Simulation summary

[PBE] TiPtSi (Pnma): lowest optical phonon at the zone centre (negative if imaginary) = 73.48 cm⁻¹
[PBEsol] In4Al2P5As (Pmm2): lowest optical phonon at the zone centre (negative if imaginary) = 46.65 cm⁻¹
[MACE-MPA-0 (machine-learned potential)] monoclinic Ni₂PdPtGe₄ (Pm): lowest optical phonon at the zone centre (negative if imaginary) = 66.40 cm⁻¹
[Stillinger-Weber (force field)] cubic mercury telluride (F4̄3m), uniaxially strained by -1.6% along [110]: lowest optical phonon at the zone centre (negative if imaginary) = 171.1 cm⁻¹
[PBE] rock-salt lead selenide, (111) biaxial strain, ε = +1%: lowest optical phonon at the zone centre (negative if imaginary) = 17.23 cm⁻¹
[PET-OMat-S (machine-learned potential)] orthorhombic NiCoFe₂B₂ (Pma2): lowest optical phonon at the zone centre (negative if imaginary) = 54.74 cm⁻¹
[PET-OMAD-S (machine-learned potential)] trigonal Al₃AsSb₂ (P3m1), (101̄0) biaxial strain, ε = -2%: lowest optical phonon at the zone centre (negative if imaginary) = 41.22 cm⁻¹
[PBE] cubic InAuCs₂Br₆ (Fm3̄m), using the Cs₂AgInBr₆ cell parameters: lowest optical phonon at the zone centre (negative if imaginary) = -42.46 cm⁻¹
[MACE-MPA-0 (machine-learned potential)] trigonal Al₃Y₂BN₆ (P3m1): lowest optical phonon at the zone centre (negative if imaginary) = -116.0 cm⁻¹
[PBE+D3(BJ)] hexagonal ordered GaSe₀.₅S₀.₅ (P6₃mc), (0001) biaxial strain, ε∥ = +1.5%, ε⊥ = 0: lowest optical phonon at the zone centre (negative if imaginary) = 21.83 cm⁻¹
[PET-MAD-S 1.6 (machine-learned potential)] BaPtPb (P-6m2): lowest optical phonon at the zone centre (negative if imaginary) = 37.79 cm⁻¹
[PET-OMat-S (machine-learned potential)] trigonal lanthanum silver oxysulfide (P3m1), (0001) biaxial strain, ε∥ = +1.6%, ε⊥ = 0: lowest optical phonon at the zone centre (negative if imaginary) = 30.40 cm⁻¹